First-principles data

Q: What does GGA-PBEsol give for tetragonal In3 Na1 P2 Te2 (space group P-4m2) (constrained to the NaIn3P2Se2 lattice) (remark: without LO-TO splitting)?
A: The highest optical phonon frequency at Γ is 340 1/cm.

Task: estimate the r²SCAN result for orthorhombic Ag1 Cs2 O2 Rb3 Te1 (space group Pmm2).
Answer: static dielectric constant κ 8.2

Q: What does GGA-PBEsol give for cubic Ga1 Hf1 Ir1 Mg1 (space group F-43m)?
A: The calculated bandgap energy is 1.05 eV.

Task: estimate the r²SCAN result for monoclinic Cl2 Hg1 Mn1 (space group C2/m) (ε_biax = +1.6% in the (010) plane).
Answer: net magnetic moment μ 0.00 μ_B/atom